First-principles data

1. Al3Ga3PAs2Sb3 (space group Cm): MACE-MPA-0 (machine-learned potential) incompressibility 58 GPa
2. ZnHgMgS₃ (space group Imm2): PET-OMat-S+D3(BJ) (machine-learned potential) incompressibility 63 GPa
3. FeTi₄ (space group I4/m): DFT (PBEsol) incompressibility 139 GPa
4. CsYMnBr6 (space group P312): MACE-MPA-0 (machine-learned potential) incompressibility 15 GPa
5. ordered Cd₀.₄Zn₀.₆S₀.₄Se₀.₆ (space group Imm2): PET-OMAD-S+D3(BJ) (machine-learned potential) incompressibility 67 GPa
6. Cr4Cu2CN (space group Pmm2): PET-OMat-S (machine-learned potential) incompressibility 131 GPa
7. Pt₂IrCo₃Ti₂ (space group C2/m): r2SCAN meta-GGA (remark: doubtful) incompressibility 224 GPa
8. AgPd₂Sc₂ (space group P4/mbm): DFT (PBEsol) incompressibility 114 GPa
9. InCu₂Mg (space group P6₃/mmc): DFT (PBEsol) incompressibility 90 GPa
10. SnCdAsSb (space group I2₁2₁2₁): DFT (PBEsol) incompressibility 48 GPa
11. MoSi3C4 (space group Pmm2): PET-MAD-S 1.6 (machine-learned potential) incompressibility 210 GPa
12. AlCuPd₂ (space group I4/mmm): DFT (PBEsol) incompressibility 183 GPa
13. Ta2Mo3S10 (space group Cm): rVV10 incompressibility 56 GPa
14. AlW₂V₃ (space group P4/mmm): PET-OMat-S (machine-learned potential) incompressibility 191 GPa
15. TlNa₂PS₄ (space group I4̄2m): PET-OMat-S (machine-learned potential) (remark: doubtful: the cell is unstable against strain in DFT) incompressibility 24 GPa
16. ordered In₀.₂₅Al₀.₅Ga₀.₂₅P₀.₇₅Sb₀.₂₅ (space group Pm): DFT (PBEsol) incompressibility 69 GPa